{"compound": "Ga2O3 with an amorphous structure", "system": "Ga atom (bonded to 4 O; 2.84 Å from the defect) at interstitial H (charge -1; as a hydroxyl; nearest metals Ga at 2.4 Å, Ga at 2.6 Å, Ga at 2.8 Å, Ga at 2.8 Å and Ga at 2.9 Å)", "method": "LAK on r²SCAN geometries", "remark": "such values missed their lab check; a learned potential made the glass; metals trap two of the electrons; the sign means little, as η is near 1", "C_Q(⁷¹Ga) [MHz]": 18.5}